Compound, Space group, System, Method, Density of states within about 0.4 eV of the Fermi energy [states/eV per atom]
RhO2, No. 136, "neutral interstitial boron, 24-site supercell", AM05, 0.488